Computed values

wurtzite ZnO with Mg on 16.7% of the cation sites ((0001) film at -3% biaxial strain, one quasi-random Zn40Mg8O48 cell, single domain) was studied in GGA-PBEsol (remark: not checked against measurements), where its piezoelectric constant e33 equals 0.95 C/m², its piezoelectric constant e31 equals -0.82 C/m², its piezoelectric constant e15 equals -0.62 C/m² and its piezoelectric constant e31,f of a clamped film equals -1.24 C/m². Within rev-vdW-DF2, the band of the symmetric N-C stretch of CH3 bonded to N (mixed with the rock of CH3 bonded to N; one mode per cell) at the reacting site after the step O-H* + O-Hf(C5H5)(NMe2)2* → (O)2Hf(C5H5)(NMe2)* + HNMe2 (earlier: HfCp(NMe2)3 binds at O-H and loses NMe2 as HNMe2) on amorphous SiO2 with 4.1 OH per nm² (1.5 nm² cell) (remark: one small patch, and a learned potential made the glass; the product may have lower forms) is found to have a mean length of the stretching bonds of 1.472 Å. Within optB88-vdW//r2SCAN+rVV10, the reaction [C4H9S]* + Hf(NMe2)4 → NMe2* + [C4H9S]Hf(NMe2)3 (Hf(NMe2)4 = tetrakis(dimethylamido)hafnium) at a full inhibitor layer of butanethiol (bound by BuSH + OH* → C4H9S* + H2O; 5.2 per nm²) on OH-terminated amorphous InGaZnO₄ (6.9 OH nm⁻²) (slab cell with a surface area of 1.16 nm²) (remark: not checked against measurements; one patch of a glass that a learned potential made; the slab has a lower form) is found to have a reaction energy (from the separated reactants to the adsorbed products) of -0.02 eV. Within rev-vdW-DF2, *CH₃CH₂CH₂ → *CH₃CHCH₂ + *H on NbSi₂(101̄2) (Si-terminated) (remark: this method missed its lab check) is found to have an activation barrier from the adsorbed reactant of 1.39 eV. chlorine interstitial defect in a-Ga-Zn-O, Ga/Zn = 2/1 (where at charge -1 it settles as chloride, Cl forming 2.32 Å and 2.73 Å bonds to Zn, Fermi level at the bottom of the conduction band, ½Cl₂ as the reference state) was studied in DD-PBE0 (remark: a learned potential made the glass; not checked against measurements; one site in one model), where its formation energy (charge -1) equals -2.12 eV. a shorted capacitor of wurtzite ZnO (0001) between Pd(111) electrodes (8 cation planes thick, fcc Pd strained to fit the film, abrupt single-domain model) was studied in PBEsol in Quantum ESPRESSO on r2SCAN+rVV10 geometries (remark: the same calculation in HSE06 missed its lab check; sensitive to spin; a band edge is near the Fermi level in r2SCAN+rVV10, so carriers may spill into the film), where its electron barrier (interface that the polarization points away from) equals -0.13 eV, its electron barrier (interface that the polarization points toward) equals 0.03 eV, its hole barrier (interface that the polarization points away from) equals 0.91 eV and its hole barrier (interface that the polarization points toward) equals 0.75 eV. Within PBE0-D3(BJ) on r2SCAN+rVV10 geometries, the reaction Si-O + HBr → Si-Br + H-O of one molecule with one Si-O bond in porous organosilicate glass (SiCOH) with two methyl groups to three Si (modelled as Si27C18O45H54) (at one 1.62 Å bond picked as typical, with the attacked Si bonded to 3 O and 1 C, and the leaving O to 2 Si at an angle of 141° to the bond) (remark: not checked against measurements; the glass is a bond-switching model) is found to have an energy of the molecule beside the bond before it reacts (relative to the free gas and the empty glass) of -0.37 eV. Within r2SCAN+rVV10 on rescaled r2SCAN geometries, interstitial Br in ruthenium (P6₃/mmc) (in 1 bar HBr + 1 bar H₂, provided no compound precipitates) (remark: not checked against measurements; the small cell strains the interstitial, raising its energy) is found to have a log10 of the solubility in Br atoms per host atom (100 °C) of -141.4, a log10 of the solubility in Br atoms per host atom (400 °C) of -80.9 and a log10 of the solubility in Br atoms per host atom (800 °C) of -52.8. the gas-phase electron-impact dissociative ionization MoOClI + e⁻ → Cl⁺ + MoOI + 2e⁻ was studied in r2SCAN-D4//ωB97X-D3(BJ) (remark: not checked against measurements), where its thermochemical threshold energy at 0 K equals 17.52 eV. Within B2GP-PLYP-D3(BJ)//ωB97X-D3(BJ), the gas-phase ion-pair formation e⁻ + CH3CF2 → CH3CF⁺ + F⁻ + e⁻ (parent molecule: 1,1-difluoroethyl radical) (remark: not checked against measurements) is found to have a thermochemical threshold energy at 0 K of 10.17 eV. Within rev-vdW-DF2 on r2SCAN+rVV10 geometries, one K atom on free-standing graphene with a six-atom hole (one ring) whose 6 rim atoms are replaced by O (remark: the same calculation in r2SCAN+rVV10 missed its lab check) is found to have a binding energy (at its deepest site, against the free atom, positive if bound) of 2.26 eV and an energy relative to an adatom on the pristine sheet (at its deepest site) of -1.01 eV. Within r²SCAN, interstitial hydrogen in an a-Ta₂O₅ stack contacted on both sides by TiN(001) electrodes (z = 5.7 Å from the electrode's outer plane, interface 1, within a-Ta₂O₅, 8.6×10¹³ cm⁻²) (remark: one site in one model) is found to have a number of Bader electrons that the electrode gains from the defect of -0.25, a Bader charge of the H atom of -0.40 e and a length of the H atom's shortest bond, to Ta of 1.92 Å. the reaction of the OH⁻ anion with Si(OH)₂F–OSi(OH)₃ (model compound for SiO₂) that cleaves the Si–O linkage in water (no further explicit waters, etchant at 1 mol/L, associative path) was studied in ωB97M-V/C-PCM//B3LYP-D4 (remark: this method missed its lab check; the change with temperature is unreliable; with so few waters the separated reactants lie too high, so the etchant seems too reactive), where its log10 of the Eyring rate per bond in s⁻¹ (80 °C, 1 mol/L of etchant) equals 7.2. Within RPBE-D3//r2SCAN+rVV10, CF₂ adsorbed on the clean β-Ga₂O₃(010) surface (not dissociated, surface concentration 0.73E14 cm-2) (remark: not checked against measurements; the surface is metastable, as it has a lower form; at best metastable, as a reacted form is lower in r2SCAN+rVV10; a bond of the surface opens) is found to have an adsorption energy (negative if bound) of -2.38 eV. tetragonal (P42/nmc) Hf₀.₅Zr₀.₅O₂ with uncompensated O vacancies on 3.12% of the O sites (epitaxially strained to the (111) plane of the polar phase at +2% biaxial strain, in its own lowest-energy orientation, single Hf₁₆Zr₁₆O₆₂ SQS) was studied in HSE06 on r2SCAN+rVV10 geometries (remark: not checked against measurements; the tetragonal cell is distorted, and is tetragonal only on average), where its computed band gap (counting any defect levels) equals 1.91 eV. Within GGA-PBEsol, YPd₂O₄ (I4₁/a) (relaxed using the r2SCAN functional) is found to have a mean Fermi velocity of 3.31 ×10⁵ m/s. Within LAK on r2SCAN geometries, an O atom (bonded to 3 In at 2.12 to 2.15 Å) in a-In–Ga–Zn–O with cation ratio In:Ga:Zn = 3:1:1 (non-defective cell, melt-quench realization 3) (remark: such values missed their lab check; a learned potential made the glass) is found to have a quadrupole coupling C_Q of ¹⁷O of 4.25 MHz. Within B3LYP-D4/C-PCM, the aqueous cleavage of the Si-O bond of Si(OH)3-OHf(OH)3 (a cluster model of a silicate of Hf) by OH⁻ (3 further explicit waters, etchant at 1 mol/L, associative path) (remark: this method missed its lab check; the metal has fewer neighbors than in many solids, so may react far more easily than its film; the metal may hold too few waters; forms with a further bridge, which can be much lower, were left out) is found to have a Gibbs energy rise at 25 °C (between the two points that set ωB97M-V's barrier) of 91.2 kJ/mol. Within RPBE//rev-vdW-DF2, the bond scission of adsorbed CH₃C(CH)N that gives CH₂C(CH)N* and H* on molybdenum (111) (remark: not checked against measurements) is found to have a reaction energy (each species adsorbed separately) of 0.36 eV. Within optB88-vdW//r2SCAN+rVV10, the reaction Si-H* + HfI4 → Si-HfI3* + HI on Si(100) (2×1) reconstructed surface with every dimer atom capped by one H (slab cell with a surface area of 1.18 nm²) (remark: not checked against measurements) is found to have a reaction energy (from the separated reactants to the adsorbed products) of 0.75 eV, a reaction energy (from the separated reactants to the separated products) of 1.10 eV and a desorption energy of the gaseous product of 0.35 eV. Within r2SCAN+rVV10, wurtzite-structure AlN containing 4.17 at.% lithium and 8.33 at.% titanium relative to total cations (zero pressure, one Al₄₂Ti₄Li₂N₄₈ SQS) is found to have a mean Born effective charge of Al (perpendicular to c) of 2.59 e, a mean Born effective charge of Al (along c) of 2.74 e, a mean Born effective charge of Ti (perpendicular to c) of 3.35 e, a mean Born effective charge of Ti (along c) of 3.78 e, a mean Born effective charge of Li (perpendicular to c) of 0.88 e and a mean Born effective charge of Li (along c) of 0.94 e. Within rev-vdW-DF2, TiI₃ adsorbed on the (131) surface of C54-phase TiSi₂ with mixed Si/Ti termination (lattice parameters a < b < c) (remark: this method missed its lab check) is found to have an adsorption energy (negative if bound) of -4.66 eV and a formation energy (against Ti(s), HI(g) and H2(g)) of -7.05 eV. Within transition-state theory on HSE06-D3(BJ)//r2SCAN+rVV10, the reaction RuCpEt(CO)2 → Ru(C5H5)Et(CO)* + CO (RuCpEt(CO)2 = dicarbonyl(cyclopentadienyl)(ethyl)ruthenium) on Cu₂O(100) with a bridging OH density of 5.6 nm⁻², as a model of the native oxide on Cu (surface cell area 1.43 nm², p = 10 Pa) (remark: r2SCAN+rVV10 missed its lab check on sticking probabilities; a lower path may exist; with estimated vibrations) is found to have a log10 of the net rate per site in s⁻¹, ignoring competing reactions (150 °C) of -12.8, a log10 of the net rate per site in s⁻¹, ignoring competing reactions (250 °C) of -10.7, a log10 of the net rate per site in s⁻¹, ignoring competing reactions (350 °C) of -9.3 and a log10 of the net rate per site in s⁻¹, ignoring competing reactions (450 °C) of -8.2. Within a collision-limit estimate on r2SCAN-D4//PBE0-D3(BJ), the gas-phase reaction Al(tfac)3 → Al(tfac)2 + tfac (tfac: trifluoroacetylacetonato) (remark: not checked against measurements; the program warned about an electronic state) is found to have a log10 of an upper bound on the high-pressure rate constant in s⁻¹ (200 °C) of -22.2, a log10 of an upper bound on the high-pressure rate constant in s⁻¹ (300 °C) of -14.5 and a log10 of an upper bound on the high-pressure rate constant in s⁻¹ (400 °C) of -9.1.